Calculated properties

Sn2Zn2Ca (#129), neutral Zn vacancy (V_Zn) (5-fold site), 30-atom supercell, referenced to the pure elements by HSE06 (remark: doubtful: it includes the strain energy of another functional's geometry) => ΔEf -0.04 eV
Zn2RbBO3Br2 (#155), neutral Br vacancy (V_Br), 36-atom supercell, referenced to the pure elements by PBEsol => ΔEf 3.66 eV
CsGaBr4 (Pnma), neutral Cs vacancy, 24-atom cell, from the pure elements by PBEsol => ΔEf 5.12 eV
Al12WNb2Ti (#35), neutral W antisite on the Nb site (W_Nb) (site 2 of 2), 48-atom supercell, referenced to the pure elements by SevenNet-0 (machine-learned potential) => ΔEf 0.77 eV
post-perovskite ZnNaF3, neutral Zn antisite on the Na site (Zn_Na), 30-atom supercell, referenced to the pure elements by SCAN+rVV10 (remark: doubtful: it includes the strain energy of another functional's geometry) => ΔEf 4.29 eV
In2SbTe (#123), neutral In vacancy (V_In) (next to 4 Sb and 2 Te), 32-atom supercell, referenced to the pure elements by PBEsol (remark: doubtful) => ΔEf 1.04 eV
Al2Ru3Ti (#123), neutral Al antisite on the Ti site (Al_Ti), 24-atom supercell, referenced to the pure elements by rMS-RPBEl (remark: doubtful: it includes the strain energy of another functional's geometry) => ΔEf 0.21 eV
Ca2BiSb (R3m), neutral Ca vacancy (site 2 of 2), 32-atom cell, from the pure elements by PET-OMAD-S (machine-learned potential) => ΔEf 2.94 eV